According to HSE06 on r2SCAN geometries, an O atom (bonded to 1 In and 2 Ga; 2.79 Å from the defect) at an O vacancy holding one H (charge -1; as H on metal; the missing O was bonded to 2 Ga and 1 Zn; nearest metals Ga at 1.8 Å, Zn at 2.0 Å, Ga at 2.8 Å, Zn at 3.1 Å and Zn at 3.6 Å) in amorphous InGaZnO4 with a low mass density of 5.24 g cm⁻³ (remark: such values missed their lab check; a learned potential made the glass; it may ionize in a larger cell; metals trap two of the electrons, and in HSE06 such forms are almost never as stable as charge +1) has a ¹⁷O C_Q of 5.31 MHz.